Calculated properties

formula & symmetry & case & functional & remark & result \\
\hline
orthorhombic Ni$_{6}$Pd$_{2}$Sn$_{3}$Sb & Pmm2 & - & r²SCAN & - & mean atomic volume 16.1 Å^3/atom \\
4H(a)-TaSe$_{2}$ & - & substitutional bismuth impurity at the selenium site ($\mathrm{Bi_{Se}}$) (site 3 of 4), 1 in every 24 substituted & PET-OMAD-S (machine-learned potential) & doubtful: it includes the strain energy of another functional's geometry & ΔE$_{sub}$ 1.95 eV \\